Calculated properties

low-density a-InGaZnO4 (ρ = 5.53 g/cm³), Ga atom (bonded to 4 O at 1.79 to 1.90 Å), pristine, quenched model 3 / r²SCAN with semicore states (remark: such values missed their lab check; a learned potential made the glass) / quadrupole interaction constant C_Q of the ⁷¹Ga nucleus: -18.5 MHz